DFT results

crystal, space group, system, method, remark, result
ordered Mg0.125Zn0.875Se, No. 216, "potassium interstitial, an ordered alloy, in the growth that favours it most, with chemical potentials relative to the elements of -1.4 eV for K", r²SCAN with HSE06 band edges + a hydrogenic model with r²SCAN's band mass, a lower state may be missing; not checked against measurements, "formation energy (charge 0, Fermi level at VBM) 3.70 eV"
non-crystalline Ga-Zn oxide of metal composition Ga:Zn = 2:1, -, "O atom (bonded to 3 Ga and 1 Zn; to 2 Ga and 1 Zn without the defect; 3.85 Å from the defect) at interstitial H (charge -1; as H on metal; nearest metals Ga at 1.5 Å, Zn at 2.4 Å, Ga at 2.5 Å, Ga at 2.9 Å and Ga at 3.3 Å)", LAK on r²SCAN geometries, such values missed their lab check; a learned potential made the glass; usually not the lowest form at this charge, ¹⁷O quadrupole coupling constant (C_Q) 3.06 MHz
pre-reaction complex of the gas-phase protolysis Ti(NH2)Cl3 + NH3 → Ti(NH2)2Cl2 + HCl, -, singlet, ωB97M-V//ωB97X-D3(BJ), not checked against measurements, enthalpy relative to the separated reactants at 298 K -65.0 kJ mol⁻¹
the reaction Sc(acac)3* → Sc(CH3C(O)CHC(CH2)O)(acac)2* + H* on Al/Sc-terminated Al3Sc(111) precovered with 1.5 acac per nm², -, "2.03 nm² cell, acac: acetylacetonate", optB88-vdW//rev-vdW-DF2, "the same calculation in rev-vdW-DF2 missed its lab check on clean surfaces' barriers; the barrier may be too high, as the path starts above the reactants' lowest state; the layer rearranges into a higher form than its reference, and a lower one may exist; it binds differently on the clean surface", "transition-state energy relative to that on the clean surface, both referenced to the gas phase 0.73 eV"
Sc in place of one Mo atom 2.3 Å below the stepped Mo(321) surface, -, -, rev-vdW-DF2, -, Sc height above the topmost atoms of the clean surface -2.32 Å; Sc displacement from the ideal lattice site 0.02 Å; shortest Sc–Mo distance 2.69 Å; q_Bader(Sc) 1.20 e; max. host atom displacement 0.22 Å
periclase (magnesium oxide), -, "lithium incorporated on the magnesium sublattice next to gallium incorporated on the magnesium sublattice, charge -1, spin 1/2, about C2v symmetry, nucleus: Mg with 6 O at 2.07 to 2.14 Å, 4.09 Å from the atom with the most spin, mean of 2 alike", PBEsol on HSE06 geometries, this charge is never the stable one, C_Q(²⁵Mg) -0.87 MHz; spin density integrated over the atom's Voronoi cell 0.010 electrons
cleavage of the In–As bond by aqueous OH⁻ in the In(OH)2(H2O)-AsH2 cluster model of InAs, -, "1 further explicit water, etchant at 1 mol/L, an alternative to the lowest path found, hydrolysis", r²SCAN-D4/SMD//B3LYP-D4, "this method missed its lab check; the metal has fewer neighbors than in many solids, so may react far more easily than its film; the metal may hold too few waters; with so few waters the barrier may be far off; ωB97M-V's barriers on metals are below measured ones", ΔG‡ at 25 °C (maximum rise in G from the reactants or any prior minimum) 102.8 kJ mol⁻¹
o-hafnium oxide, No. 29, "nitrogen incorporated on the oxygen sublattice, on the O site with 4 Hf neighbours at a mean 2.18 Å, net spin 0 μB at charge +5 and 1 μB at charge +4, in a metastable form at charge +4", DD-r²SCAN, it has rearranged away from the named sites; one charge is never the lowest (negative U); an unsure charge correction; a lower structure may be missing; such values missed their lab check, "lattice relaxation energy in charge state +5, starting from the relaxed structure of charge state +4 1.47 eV; electron–phonon coupling strength (Huang–Rhys factor) in charge state +5, from the geometry of charge state +4 70; accepting-mode phonon energy ħΩ for charge state +5, along the +5/+4 configuration coordinate 18 meV; lattice relaxation energy in charge state +4, starting from the relaxed structure of charge state +5 1.44 eV; electron–phonon coupling strength (Huang–Rhys factor) in charge state +4, from the geometry of charge state +5 65; accepting-mode phonon energy ħΩ for charge state +4, along the +5/+4 configuration coordinate 19 meV"
[Y(SO4)2(H2O)7]- (solvent: water), -, "capped square antiprismatic, singlet, ligand bound by 2 sulfuryl O; ligand, in any protonation state: sulfate", ωB97M-V/SMD//B3LYP-D4 with no outer waters, -, lowest Wiberg bond order from Y to the ligand's sulfuryl O 0.30; highest Wiberg bond order from Y to the ligand's sulfuryl O 0.40; lowest Y–OH2 Wiberg bond index 0.24; WBI_max(Y–OH₂) 0.34
adsorbed W(CO)6 on bare Pt(111), -, "coverage 0.94 per nm², reacted: split into WC5O5 (on Pt) and CO (on Pt), 1 W-C bond opened", rev-vdW-DF2, the same calculation in r2SCAN+rVV10 missed its lab check; other products may be lower, "reactive chemisorption energy, gas-phase reference (negative = exothermic) -3.38 eV"
initially bare amorphous InGaZnO4 surface at an adsorbed HBr coverage of 6.0 nm⁻², -, "removal of one surface atom as GaBr3(g), 1.16 nm² cell", r²SCAN+rVV10, "not checked against measurements; a rebuilt layer, which a real surface needn't reach; an upper bound; one patch of a glass that a learned potential made", "energy required for removal at the least strongly held site found, any ligands being taken from the surface 2.93 eV"
bulk Ge (Fd-3m) containing Be_Ge defects at a site fraction of 0.781% (3.4×10²⁰ cm⁻³), -, "periodic array of neutral dopants, at the undoped r2SCAN lattice, no spin-orbit coupling, conduction band edge taken at L", r2SCAN, not checked against measurements, free-hole count per dopant 2
"layered hexagonal phase of Al0.75Sc0.25N containing zinc at 8.33% and titanium at 8.33% of the cation sites, constrained to stay flat", -, "stress-free, one quasi-random Al28Sc12Ti4Zn4N48 cell", r²SCAN+rVV10, -, Zn effective coordination number 4.6; average bond distance of Zn to its bonded neighbors 2.096 Å; N effective coordination number 4.5; average bond distance of N to its bonded neighbors 2.006 Å
4H-silicon carbide, No. 186, "chlorine interstitial, 4H polytype, charge +1, no free-carrier scattering, 1e20 defects/cm³, averaged over directions", PBEsol (partly with r²SCAN force constants) + T-matrix and Boltzmann transport, the same calculation in r2SCAN missed its lab check on dopants that give free carriers; the defect's scattering is probably a little low, lattice thermal conductivity κ_L at 300 K with the defect modeled as a massless force-constant perturbation 293 W/(m K)
HfSiO4 in non-crystalline form, -, "reaction Si-O + CH3OH → Si-OCH3 + H-O of one molecule with one Si-O bond, at one 1.59 Å bond picked for a low product, with the attacked Si bonded to 4 O, and the leaving O to 1 Si and 1 Hf at an angle of 103° to the bond", PBE0-D3(BJ) on r²SCAN+rVV10 geometries, the same calculation in r2SCAN+rVV10 missed its lab check on reaction energies; a learned potential made the glass; other bonds change too; the search is unsure in glasses with a metal, ΔE_r with respect to the isolated gas molecule and the empty glass host (exothermic if < 0) -0.93 eV
clean (11-20) surface of AlN, -, "reaction N2H4(g) → N2H3* + H* (dissociative adsorption; N2H3 goes to the Al atom and H to the N atom) at two bonded surface atoms (bare Al and bare N), 1.07 nm² cell", r²SCAN+rVV10, -, "outward dipole moment of the cell at the transition state relative to the unreacted surface 0.63 e Å; Δμ⊥ of the cell (outward), products adsorbed relative to the surface before the step 0.39 e Å"
amorphous Ga-Zn oxide (Ga:Zn = 1:1), -, "Ga atom (bonded to 4 O; to 5 O without the defect; 3.44 Å from the defect) at an O vacancy holding one H (charge +1; as H on metal; the missing O was bonded to 1 Ga and 2 Zn; nearest metals Zn at 2.0 Å, Ga at 2.1 Å, Zn at 2.3 Å, Ga at 2.9 Å and Ga at 3.2 Å)", HSE06 on r²SCAN geometries, such values missed their lab check; a learned potential made the glass, ⁷¹Ga quadrupole coupling constant (C_Q) 19.0 MHz
YCoGe2 (yttrium cobalt germanide), No. 63, -, RPBE + Boltzmann transport, the same calculation in r2SCAN missed its lab check, "electrical resistivity due to phonon scattering at 673 K, current along a 51.7 uOhm cm; electron-phonon resistivity at 673 K along [010] 169 uOhm cm; electrical resistivity due to phonon scattering at 673 K, current along c 41.2 uOhm cm; orientationally averaged phonon-limited resistivity at 673 K 60.6 uOhm cm"
amorphous In-Zn oxide (In:Zn = 1:1), -, "O atom (bonded to 3 In; 3.17 Å from the defect) at an O vacancy (charge 0; the missing O was bonded to 1 In and 2 Zn; nearest metals In at 1.2 Å, Zn at 1.8 Å, Zn at 1.8 Å, In at 3.4 Å and Zn at 3.5 Å)", HSE06 on r²SCAN geometries, such values missed their lab check; a learned potential made the glass, ¹⁷O quadrupole coupling constant (C_Q) 5.68 MHz
amorphous phase of In-Ga-Zn-O with 10:1:1 cation stoichiometry, -, "O atom (bonded to 4 In; 2.84 Å from the defect) at an O vacancy (charge +2; the missing O was bonded to 3 In and 1 Ga; nearest metals Ga at 2.0 Å, In at 2.3 Å, In at 2.4 Å, In at 2.9 Å and In at 3.5 Å)", r2SCAN, such values missed their lab check; a learned potential made the glass; includes a lasting rearrangement of the glass, ¹⁷O quadrupole coupling constant (C_Q) 1.71 MHz; electric field gradient asymmetry parameter 0.43
diniobium nitride, No. 162, diffusion of interstitial rhodium, r2SCAN, -, "Q_Bader(Rh), lowest-energy state -1.08 e; magnetic moment of Rh in the lowest-energy state 0 μ_B; ΔV_rel (ground state) 15.5 Å^3; shortest Rh-Nb distance in the lowest-energy state 2.41 Å; shortest Rh-N distance in the lowest-energy state 2.62 Å"
(100)-oriented orthorhombic Hf0.5Zr0.5O2 on amorphous SiO2, -, "O vacancy with added H (charge -1; 0.3 Å into the amorphous SiO2 from the interface; nearest its centre are H at 0.0 Å, Si at 1.6 Å and Hf at 2.1 Å) in a stack", PBEsol on HSE06 geometries, atoms' shifts narrowly missed their lab check; one small model of the interface; the alloy is an ordered stand-in; atoms move off their sites, defect-induced initial-state O 1s core-level shift for one atom 3.7 Å from the defect center -0.15 eV; defect-induced initial-state Si 2p core-level shift for one atom 3.8 Å from the defect center -0.20 eV; defect-induced initial-state O 1s core-level shift for one atom 3.8 Å from the defect center -0.09 eV; defect-induced initial-state O 1s core-level shift for one atom 3.9 Å from the defect center -0.22 eV
amorphous phase of In-Ga-Zn-O with 2:3:1 cation stoichiometry, -, "O atom (of a hydroxyl; neighbours Ga at 1.93 Å (which has 4 O), Ga at 2.17 Å (5 O); H at 0.971 Å; 0.97 Å from the defect) at interstitial H (charge +1; as a hydroxyl; nearest metals Ga at 2.4 Å, Ga at 2.7 Å, Ga at 2.7 Å, Ga at 3.4 Å and In at 3.5 Å)", r2SCAN, "not checked against measurements; a learned potential made the glass; without the cell's charged background, about 0.2 eV higher per unit of positive charge; with the core hole its sign may differ", initial-state O 1s binding energy relative to the average for oxygen in the defect-free film 1.43 eV; initial-state O 1s core-level shift (CLS) from the same atom's binding energy in the pristine structure 1.44 eV
hydroxylated (101) face of α-cristobalite SiO2 with 4.9 OH nm⁻² present as single silanols, -, "band of the bend of OH bonded to Si (mixed with the Si-O stretch of OH bonded to Si; 3 modes per cell) at the reacting site after the step O-H* + MoCl5 → O-MoCl4* + HCl, 1.6 nm² cell", PBEsol, such values missed their lab check in r2SCAN+rVV10; the product may have lower forms, intensity-weighted band center in the harmonic approximation 856 cm⁻¹